DFT results

r²SCAN run on Ga6PtNiCo4 [#139], at 5 GPa finished: mean density of states in a window of roughly ±0.4 eV centred on EF = 0.364 states/eV per atom
HISS+SOC run on SnHf2Te3H6 [#8] finished: mean density of states in a window of roughly ±0.4 eV centred on EF = 0.273 states/eV per atom
PBEsol+SOC run on ZnCo2Sc3 [#123] finished: mean density of states in a window of roughly ±0.4 eV centred on EF = 0.647 states/eV per atom, maximum site-projected spin moment = 0.000 μB
r²SCAN run on Rh4VTa3 [#139] finished: mean density of states in a window of roughly ±0.4 eV centred on EF = 0.855 states/eV per atom, highest zone-center phonon frequency of the computed cell = 233.0 cm-1, energy of mixing ΔE_mix (reference states: VRh and TaRh, both in space group P4/mmm) = 10.19 meV/atom